DFT results

According to HSE06 hybrid DFT, Ti6Au4InPb (I4/mmm) (remark: doubtful: the cells may be in different spin or electronic states, so their differences needn't come from the stated change) has a density of states within about 0.4 eV of the Fermi level of 0.781 states/eV per atom and an energy of mixing from Ti3Au2In and Ti3Au2Pb in the P4/mmm structure of 92.90 meV/atom.
At the DFT (PBEsol) level, Sc₂Mn₂Ni₃Rh (Fmmm) shows a density of states within about 0.4 eV of the Fermi level of 0.570 states/eV per atom, a spin polarisation near the Fermi level of -50.43 %, a shear modulus (Hill average) of 63.22 GPa, a Young's modulus (Hill average) of 166.2 GPa, a highest zone-centre vibration of the computed cell of 298.1 cm⁻¹ and a largest spin moment on one atom of 3.560 μB.